Calculated properties

A surface O atom (bonded to H and Si, and to Al of the adsorbate; donating an H bond to O; 0.1 Å below the adsorbate-free surface's top heavy atom) beside the adsorbed product of the step O-AlMe2* + H → O-AlMe(CH2)* + H2 (earlier: AlMe3 monomer binds at O-H and loses Me as CH4) on SiO2(101) (α-cristobalite, single SiOH: 4.9 nm⁻²) (θ = 0.61 nm⁻²) was studied in r²SCAN ΔSCF on r²SCAN+rVV10 geometries (remark: its lab check passed, but had no case like this; the product may have lower forms), where its binding energy Eb of the oxygen 1s level with respect to the vacuum level of the surface without adsorbates (calibrated to one measured line) equals 539.78 eV, its O 1s CLS relative to the substrate component equals 1.81 eV, its O 1s core-level shift excluding final-state screening, relative to the same line of the substrate equals 1.55 eV and its final-state relaxation term in BE(O 1s) − BE(substrate O 1s) equals 0.26 eV.